Task: estimate the HSE06 on r²SCAN geometries result for an O atom (of a hydroxyl; neighbours In at 2.12 Å (which has 5 O), In at 2.23 Å (6 O), In at 2.25 Å (6 O); H at 0.984 Å; 0.98 Å from the defect) at interstitial H (charge -1; as a hydroxyl; nearest metals In at 2.6 Å, In at 2.6 Å, In at 2.6 Å, In at 2.8 Å and In at 3.1 Å) in amorphous In-Ga oxide (In:Ga = 3:1) (remark: such values missed their lab check; a learned potential made the glass; it may ionize in a larger cell; metals trap two of the electrons, and in HSE06 such forms are almost never as stable as charge +1; includes a lasting rearrangement of the glass).
Answer: ¹⁷O quadrupole coupling constant (C_Q) -6.04 MHz and asymmetry parameter η of the electric field gradient tensor 0.24

Task: estimate the LAK on r²SCAN geometries result for an O atom (bonded to 3 In at 2.04 to 2.10 Å) (the highest in coupling of 3 such) in non-crystalline In2O3 (defect-free, quenched sample 1) (remark: such values missed their lab check; a learned potential made the glass).
Answer: ¹⁷O quadrupole coupling constant (C_Q) 4.58 MHz

Q: What does r2SCAN give for an O atom (bonded to 2 In and 1 Ga; 1.73 Å from the defect) at interstitial H (charge +1; as a hydroxyl; nearest metals Ga at 2.2 Å, Ga at 2.5 Å, Ga at 2.7 Å, In at 2.8 Å and Ga at 3.3 Å) in amorphous In-Ga-Zn oxide (In:Ga:Zn = 2:2:1) (remark: such values missed their lab check; a learned potential made the glass)?
A: The ¹⁷O quadrupole coupling constant (C_Q) is 3.63 MHz and the asymmetry parameter η of the electric field gradient tensor is 0.56.

Q: What does LAK on r²SCAN geometries give for an O atom (bonded to 1 In, 2 Ga and 1 Zn at 1.84 to 2.30 Å) in amorphous In-Ga-Zn-O (In:Ga:Zn = 1:2:1) (defect-free, quenched sample 1) (remark: such values missed their lab check; a learned potential made the glass; the sign means little, as η is near 1)?
A: The ¹⁷O quadrupole coupling constant (C_Q) is 3.52 MHz.

Q: What does LAK on r²SCAN geometries give for an O atom (bonded to 1 In, 1 Ga and 1 Zn; 2.91 Å from the defect) at interstitial H (charge -1; as H on metal; nearest metals Zn at 1.7 Å, Zn at 2.1 Å, Ga at 2.5 Å, In at 3.2 Å and Zn at 3.4 Å) in amorphous In-Ga-Zn oxide (In:Ga:Zn = 1:3:2) (remark: such values missed their lab check; a learned potential made the glass; usually not the lowest form at this charge)?
A: The ¹⁷O quadrupole coupling constant (C_Q) is 5.19 MHz.

Q: What does LAK on r²SCAN geometries give for an O atom (neighbours Ga at 1.82 Å (which has 4 O), In at 2.09 Å (4 O), In at 2.13 Å (3 O); 3.35 Å from the defect) at an O vacancy holding one H (charge -1; as H on metal; the missing O was bonded to 1 In, 1 Ga and 1 Zn; nearest metals In at 2.0 Å, Zn at 2.0 Å, Ga at 2.0 Å, Ga at 3.0 Å and Zn at 3.7 Å) in low-density a-InGaZnO4 (ρ = 4.75 g/cm³) (remark: such values missed their lab check; a learned potential made the glass; it may ionize in a larger cell; metals trap two of the electrons, and in HSE06 such forms are almost never as stable as charge +1)?
A: The ¹⁷O quadrupole coupling constant (C_Q) is 3.78 MHz and the asymmetry parameter η of the electric field gradient tensor is 0.47.

Task: estimate the HSE06 on r²SCAN geometries result for an O atom (bonded to 1 In, 2 Ga and 1 Zn; 2.77 Å from the defect) at an O vacancy holding one H (charge +1; as H on metal; the missing O was bonded to 1 Ga and 2 Zn; nearest metals Ga at 1.9 Å, Zn at 2.0 Å, Zn at 2.3 Å, In at 3.0 Å and Ga at 3.4 Å) in amorphous In-Ga-Zn-O (In:Ga:Zn = 5:1:3) (remark: such values missed their lab check; a learned potential made the glass).
Answer: ¹⁷O quadrupole coupling constant (C_Q) 3.52 MHz

Q: What does r2SCAN give for an O atom (neighbours Zn at 1.93 Å (which has 4 O), Zn at 1.97 Å (4 O), Zn at 1.98 Å (3 O), Zn at 2.01 Å (3 O); 1.94 Å from the defect) at an O vacancy holding one H (charge -1; as H on metal; the missing O was bonded to 1 Ga and 3 Zn; nearest metals Zn at 1.4 Å, Zn at 1.4 Å, Zn at 1.6 Å, Zn at 3.4 Å and Zn at 3.4 Å) in amorphous In-Ga-Zn-O (In:Ga:Zn = 1:3:6) (remark: such values missed their lab check; a learned potential made the glass; metals trap two of the electrons, and in HSE06 such forms are almost never as stable as charge +1; the sign means little, as η is near 1)?
A: The ¹⁷O quadrupole coupling constant (C_Q) is -2.18 MHz and the asymmetry parameter η of the electric field gradient tensor is 0.91.

Task: estimate the r2SCAN result for an O atom (bonded to 3 In and 1 Zn; 3.98 Å from the defect) at an O vacancy holding two H (charge 0; as two H on metals; the missing O was bonded to 3 In and 1 Zn; nearest metals In at 2.1 Å, In at 2.2 Å, Zn at 2.3 Å, In at 3.1 Å and In at 3.2 Å) in amorphous In-Ga-Zn oxide (In:Ga:Zn = 10:1:1) (remark: such values missed their lab check; a learned potential made the glass; the sign means little, as η is near 1).
Answer: ¹⁷O quadrupole coupling constant (C_Q) -1.44 MHz and asymmetry parameter η of the electric field gradient tensor 0.90

Q: What does HSE06 on r²SCAN geometries give for an O atom (bonded to 2 In and 2 Ga at 1.95 to 2.31 Å) in amorphous In-Ga-Zn-O (In:Ga:Zn = 2:1:2) (defect-free, quenched sample 1) (remark: such values missed their lab check; a learned potential made the glass; the sign means little, as η is near 1)?
A: The ¹⁷O quadrupole coupling constant (C_Q) is 1.95 MHz.

Q: What does r2SCAN give for an O atom (bonded to 4 Zn at 1.95 to 2.02 Å) in amorphous In-Ga-Zn oxide (In:Ga:Zn = 1:1:4) (defect-free, quenched sample 3) (remark: such values missed their lab check; a learned potential made the glass)?
A: The ¹⁷O quadrupole coupling constant (C_Q) is 1.39 MHz and the asymmetry parameter η of the electric field gradient tensor is 0.83.

Task: estimate the HSE06 on r²SCAN geometries result for an O atom (bonded to 1 In and 2 Ga at 1.84 to 2.06 Å) in amorphous In-Ga-Zn-O (In:Ga:Zn = 3:1:1) (defect-free, quenched sample 4) (remark: such values missed their lab check; a learned potential made the glass).
Answer: ¹⁷O quadrupole coupling constant (C_Q) 6.30 MHz

Task: estimate the HSE06 on r²SCAN geometries result for an O atom (bonded to 1 In and 2 Ga; 3.32 Å from the defect) at an O vacancy (charge +2; the missing O was bonded to 3 In; nearest metals In at 1.9 Å, In at 2.3 Å, In at 2.4 Å, In at 3.1 Å and Ga at 3.2 Å) in a-InGaO (In:Ga = 1:1) (remark: such values missed their lab check; a learned potential made the glass).
Answer: ¹⁷O quadrupole coupling constant (C_Q) 4.71 MHz

Task: estimate the r2SCAN result for an O atom (bonded to 1 In, 1 Ga and 1 Zn at 1.80 to 2.32 Å) in amorphous In-Ga-Zn oxide (In:Ga:Zn = 2:3:1) (defect-free, quenched sample 1) (remark: such values missed their lab check; a learned potential made the glass).
Answer: ¹⁷O quadrupole coupling constant (C_Q) -4.77 MHz and asymmetry parameter η of the electric field gradient tensor 0.88

Q: What does LAK on r²SCAN geometries give for an O atom (bonded to 2 Ga and 1 Zn; 3.02 Å from the defect) at an O vacancy holding one H (charge +1; as H on metal; the missing O was bonded to 3 Ga; nearest metals Ga at 1.8 Å, Ga at 2.3 Å, Ga at 2.8 Å, Ga at 3.0 Å and Ga at 3.1 Å) in amorphous In-Ga-Zn-O (In:Ga:Zn = 1:4:1) (remark: such values missed their lab check; a learned potential made the glass)?
A: The ¹⁷O quadrupole coupling constant (C_Q) is 4.79 MHz.

Q: What does HSE06 on r²SCAN geometries give for an O atom (bonded to 3 In and 1 Zn at 1.93 to 2.50 Å) in a-InZnO (In:Zn = 1:1) (defect-free, quenched sample 2) (remark: such values missed their lab check; a learned potential made the glass)?
A: The ¹⁷O quadrupole coupling constant (C_Q) is 2.91 MHz.